Computed values

Measurements on STh (Fm-3m) find a cohesive energy of 6.55 eV per atom (heat of atomization). Within r2SCAN, rock-salt STh is found to have a cohesive energy of 6.49 eV per atom.
Within r2SCAN, sylvanite AgAuTe4 is found to have a cohesive energy of 2.65 eV per atom.
Within r2SCAN+rVV10, defect chalcopyrite Ga2HgS4 is found to have a cohesive energy of 3.41 eV per atom.
Experimentally, Br2Zn (I41/acd) has a cohesive energy of 162.6 kcal/mol. Br2Zn (space group I41/acd, No. 142) was studied in r2SCAN+rVV10, where its cohesive energy equals 2.56 eV per atom.
In the lab, In2O3 (Ia-3) shows a cohesive energy of 4.46 eV per atom (heats of formation). Within r2SCAN, c-In2O3 is found to have a cohesive energy of 4.50 eV per atom.
B2 AuSc was studied in r2SCAN, where its cohesive energy equals 4.58 eV per atom.
Within r2SCAN, B11 AuTi (space group P4/nmm, No. 129) is found to have a cohesive energy of 4.50 eV per atom.
Within r2SCAN, hambergite (BBe2HO4) is found to have a cohesive energy of 5.97 eV per atom.
orthorhombic Ba2O4Si (space group Pnma, No. 62) (geometry optimized with r2SCAN) was studied in diffusion Monte Carlo, where its cohesive energy equals 6.10 eV per atom.
Experimentally, AsI3 (R-3) has a cohesive energy of 1.76 eV per atom (heats of formation). Within r2SCAN+rVV10, AsI3 (space group R-3) is found to have a cohesive energy of 2.05 eV per atom.
Bi2Br9Cs3 perovskite was studied in r2SCAN+rVV10, where its cohesive energy equals 2.91 eV per atom.
ClLiO4 (space group Pnma, No. 62) (geometry optimized with r2SCAN) was studied in diffusion Monte Carlo, where its cohesive energy equals 2.84 eV per atom.
A15 AlNb3 (space group Pm-3n, No. 223) (geometry optimized with r2SCAN) was studied in RPA, where its cohesive energy equals 6.22 eV per atom.
Measurements on CaH2 (Pnma) find a cohesive energy of 2.75 eV per atom. Within r2SCAN, cotunnite-type CaH2 is found to have a cohesive energy of 2.93 eV per atom.
NbFeSb (space group F-43m) was studied in r2SCAN+rVV10, where its cohesive energy equals 5.10 eV per atom.
Se4Sn2Sr (space group Fdd2, No. 43) was studied in r2SCAN (remark: it relaxed far from the starting structure), where its cohesive energy equals 3.58 eV per atom.